Calculated properties

Formula & Space group & System & Theory & Mean nearest-neighbour distance [Å] & Vertical distance between the film's topmost and bottommost nuclei [Å] & Shortest interatomic distance [Å] \\
\hline
LiTaO$_{3}$ & No. 63 & (0 1 0) facet, 11.3 Å thick layer & DFT (PBEsol) & 1.875 & 9.777 & 1.784 \\
orthorhombic InS & - & (0 1 0) facet, 21.4 Å thick layer & DFT (PBEsol) & 2.543 & 18.63 & 2.520 \\
ZrTa$_{4}$C$_{5}$ & No. 71 & (0 1 0) facet, 6.8 Å thick layer & DFT (PBE) & 2.187 & 4.704 & 2.082 \\
Co$_{2}$NiSi$_{6}$ & No. 139 & (1 0 0) facet, 5.6 Å thick layer & DFT (PBEsol) & 2.284 & 3.752 & 2.263 \\